DFT results

the reaction RuO(cod)* → Ru(cod)* + O* on Ru(0001), cod: 1,5-cyclooctadiene by optB88-vdW//rev-vdW-DF2 (remark: the same calculation in rev-vdW-DF2 missed its lab check) → activation barrier from the adsorbed reactant 0.28 eV
BHN(CH3)2* fragmentation step giving N(CH3)2* + BH* on an Mo(110) slab by optB88-vdW//rev-vdW-DF2 (remark: the same calculation in rev-vdW-DF2 missed its lab check) → activation barrier from the adsorbed reactant 1.34 eV